First-principles data

r2SCAN molecular dynamics predicts that one impact of a neutral 25 eV Ar atom on hydroxylated monoclinic HfO2(001), with 7.6 bridging OH per nm², after adding 7.6 HF per nm² (incident along the normal, aimed at a point 0.1 Å from the highest Hf atom, on a line that passes 0.70 Å from F at the top and 1.99 Å from H at the top, slab at 0 K) (remark: not checked against measurements; one trajectory, not a mean) has a polar exit angle θf of scattered Ar, measured from the normal of 17 °, a θ_scat of reflected Ar (measured from the incident direction) of 163 °, an exit angle of the HF ejected from the front (from the normal) of 36 degrees and an exit angle of the H2O ejected from the front (from the normal) of 11 degrees.